According to DFT-r2SCAN, an In atom (with a share of the trapped electrons; neighbours O at 2.05, 2.16 and 2.30 Å; nearest metal In at 2.76 Å; 2.13 Å from the defect) at an O vacancy (charge 0; the missing O was bonded to 2 In and 2 Zn; nearest metals In at 2.1 Å, In at 2.1 Å, Zn at 2.5 Å, Zn at 2.6 Å and Ga at 3.7 Å) in amorphous InGaZnO4 of low density (5.24 g/cm³) (remark: such values missed their lab check, which had only other elements; a learned potential made the glass; includes a lasting rearrangement of the glass) has a ¹¹⁵In quadrupolar coupling constant C_Q of -362 MHz and an electric field gradient asymmetry parameter of 0.65.